H_i close to the Si(001)–Si2N2O boundary, 4.5 Å inside a-Si2N2O from interface 2, N coordination number 1 (q = +1) and 1 (q = -1) by TASK (remark: one site in one model; one charge is only metastable; its rebonding leaves an atom further out short of a bond; the H stays a proton, with its electrons on the stack's own atoms; its depth differs with its charge; the same calculation in HSE06 missed its lab check) -> Fermi energy relative to the Si VBM at which charge states +1 and -1 are equally stable 1.48 eV, Fermi energy relative to the Si VBM at which charge states 0 and -1 are equally stable -0.97 eV
H_i close to the Si(111)–SiO2 boundary, 0.1 Å inside a-SiO2 from interface 1, Si coordination number 2 (q = +1) and 1 (q = -1) by HSE06 (remark: one site in one model; a metastable level; its rebonding leaves an atom further out short of a bond; this method missed its lab check) -> Fermi energy relative to the Si VBM at which charge states 0 and -1 are equally stable 0.51 eV, thermodynamic transition level (0/-1), energy below the conduction band minimum of Si 0.62 eV, thermodynamic charge-state transition energy (0/-1) measured from the valence band top of amorphous SiO2 4.01 eV, (0/-1) charge transition level below the CBM of amorphous SiO2 3.46 eV
interstitial H near the interfaces of the Hf0.5Zr0.5O2/SiO2/Si(001) structure, d = 0.7 Å into a-SiO2 from the first SiO2/Hf0.5Zr0.5O2 interface (interface 2), 1×O in the +1 state, 1×Si in the -1 state by HSE06 (remark: one site in one model; includes a wider rearrangement of the stack; its depth differs with its charge; this method missed its lab check) -> Fermi energy relative to the Si VBM at which charge states +1 and -1 are equally stable 0.35 eV, thermodynamic transition level (+1/-1), energy below the conduction band minimum of Si 0.77 eV, thermodynamic charge-state transition energy (+1/-1) measured from the valence band top of amorphous SiO2 3.88 eV, (+1/-1) charge transition level below the CBM of amorphous SiO2 3.59 eV, thermodynamic charge-state transition energy (+1/-1) measured from the valence band top of amorphous Hf0.5Zr0.5O2 3.46 eV, (+1/-1) charge transition level below the CBM of amorphous Hf0.5Zr0.5O2 1.85 eV
V_O–2H complex near the Si4O5N2/Si(001) interface, a-Si4O5N2 side of interface 1, d = 1.5 Å by r2SCAN (remark: one site in one model; one charge is only metastable; its depth differs with its charge; the same calculation in HSE06 missed its lab check) -> Fermi energy relative to the Si VBM at which charge states +1 and 0 are equally stable -1.57 eV
an O vacancy near the interface of ZrO2/SiO2 on Si(001), 1.7 Å into the amorphous SiO2 from interface 3, the second interface of SiO2 with ZrO2, at a site bonded to 2 Si by HISS (remark: one site in one model; one charge is only metastable; the same calculation in HSE06 missed its lab check) -> Fermi energy relative to the Si VBM at which charge states +1 and 0 are equally stable -0.69 eV
V_Si near the Al2O3/Si(001) interface, on the Si side, 8.6 Å from interface 1 (Al2O3 on the top (001) face of Si), site with 4 Si nearest neighbors by HISS (remark: one site in one model; a nearby site is lower; a lower state of another sort isn't counted; the defect moves or rebonds away from this site; the same calculation in HSE06 missed its lab check) -> Fermi energy relative to the Si VBM at which charge states 0 and -1 are equally stable 0.83 eV
oxygen vacancy (V_O) in the vicinity of the HfO2/Si(001) interface, 2.7 Å from the upper (001) face of Si, interface 1, into amorphous HfO2 by HSE06 (remark: one site in one model; one charge is only metastable; this method missed its lab check) -> Fermi energy relative to the Si VBM at which charge states +1 and 0 are equally stable 1.29 eV
O vacancy near the interface of HfO2/SiO2 on Si(001) (model 2), in amorphous HfO2, 3.1 Å away from interface 3, which is the second interface between SiO2 and HfO2, with 3 bonds to Hf by r2SCAN (remark: one site in one model; a nearby site is lower; a lower state of another sort isn't counted; includes a wider rearrangement of the stack; not converged with the cell's size; a lower structure may be missing; the same calculation in HSE06 missed its lab check) -> Fermi energy relative to the Si VBM at which charge states +2 and +1 are equally stable 0.58 eV